DFT results

| crystal | space group | system | functional | result | experiment |
|---|---|---|---|---|---|
| rhombohedral La2Au4ZnGe | R-3m, #166 | - | DFT (PBEsol) | D_calc 11.70 g/cm³; average nearest-neighbor distance 2.838 Å; lattice constant a 5.024 Å; cell length c 23.44 Å; mean distance d_avg of the 8 nearest atoms from the Zn site 2.961 Å | - |
| tetragonal CO2 | P4_2/mnm, #136 | - | DFT (r2SCAN) | D_calc 2.649 g/cm³; average nearest-neighbor distance 1.458 Å; cell length c 2.135 Å; d_min(C–any atom) 1.458 Å | CO2 (dry ice, Pa-3): density 1560 kg/m³ |
| trigonal PbMgSSe | P3m1, #156 | - | DFT (PBEsol) | D_calc 4.735 g/cm³; average nearest-neighbor distance 2.574 Å; lattice constant a 4.271 Å; cell length c 7.604 Å; mean distance d_avg of the 4 nearest atoms from the Mg site 2.557 Å | - |
| monoclinic Al2AsSb | Cm, #8 | Cm atomic arrangement with 44% mixed pairs | DFT (PBE) | D_calc 3.893 g/cm³; average nearest-neighbor distance 2.549 Å; lattice constant a 21.97 Å; lattice parameter b 4.230 Å; cell length c 7.319 Å; lattice parameter β (conventional cell) 109.4 ° | - |
| trigonal GaAl2P3 | P3m1, #156 | - | DFT (PBEsol) | D_calc 2.946 g/cm³; average nearest-neighbor distance 2.363 Å; lattice constant a 3.861 Å; cell length c 9.456 Å; mean distance d_avg of the 4 nearest atoms from the P site 2.364 Å | - |
| WReS4 | Pm | - | PBE+D3(BJ) | D_calc 7.774 g/cm³; average nearest-neighbor distance 2.399 Å; lattice constant a 5.640 Å; lattice parameter b 3.170 Å; cell length c 11.98 Å; lattice parameter β (conventional cell) 96.54 ° | - |
| trigonal In8Se3S | P3m1, #156 | - | PBE+D3(BJ) | D_calc 6.308 g/cm³; average nearest-neighbor distance 2.882 Å; lattice constant a 3.998 Å; cell length c 22.58 Å; average distance from the In site to its first coordination shell 3.003 Å | - |
| In3GaPSb3 | Pmm2 | - | DFT (PBEsol) | D_calc 5.493 g/cm³; average nearest-neighbor distance 2.671 Å; lattice constant a 4.419 Å; lattice parameter b 4.420 Å; cell length c 12.54 Å; mean distance d_avg of the 4 nearest atoms from the P site 2.605 Å | - |